Calculated properties

NbPd₂Te₃ (P2₁/m) by r2SCAN+rVV10 -> ΔEf -0.5 eV per atom
HfPd₆Sn (P4/mmm) by DFT (r2SCAN) -> ΔEf -0.7 eV per atom
HfNbP (Pnma) by DFT (r2SCAN) -> ΔEf -1.1 eV per atom
K₂Mg₂Si₂O₇ (P3̄1m) by DFT (r2SCAN) -> ΔEf -2.8 eV per atom